First-principles data

crystal	symmetry	system	functional	remark	result
m-zirconium oxide	-	K$_{Zr}$ defect	DD-RSH-CAM	the carriers may be the host's own; a charge may not be stable; a further charge may be stable	highest thermodynamically stable charge state 1 e
zinc-blende ZnSe	F-43m	C on Zn's site	HSE06	a further charge may be stable	highest thermodynamically stable charge state 2 e; lowest stable charge state q -1 e